Calculated properties

r2SCAN predicts that the Mg_In–P_In complex in zincblende indium phosphide (charge -1, C1 symmetry, local vibrational mode: the 14th highest of 14 found about its light atoms, in a phonon gap) (remark: its lab check passed, but had no case like this; further local modes may be missing) has an isotope shift of the harmonic wavenumber (²⁶Mg in place of ²⁴Mg at the defect's Mg) of -2.2 cm-1.
r2SCAN predicts that the V_Al–H_i complex in wurtzite aluminum nitride (charge -1, C1 but nearly Cs symmetry, local vibrational mode: the 2nd highest of 3, a bend or wag of H across its bond to N) has an isotope shift of the harmonic wavenumber (¹⁵N in place of ¹⁴N at an N 1.03 Å from the defect's H) of -2.6 cm-1.
r2SCAN predicts that N on Se's site next to Re on W's site in 2H-WSe2 (P63/mmc) (2H polytype, at the measured lattice, charge 0, Cs symmetry, local vibrational mode: the highest of 4) has an isotope shift of the harmonic wavenumber (¹⁵N in place of ¹⁴N at the defect's N) of -18.6 cm-1.
r2SCAN predicts that the C_Ge–N_Ge complex in diamond-cubic germanium (at the measured lattice, charge -3, C1 symmetry, local vibrational mode: the 5th highest of 5) has an isotope shift of the harmonic wavenumber (¹⁵N in place of ¹⁴N at the defect's N) of -5.1 cm-1 and an isotope shift of the harmonic wavenumber (¹³C in place of ¹²C at the defect's C) of -1.1 cm-1.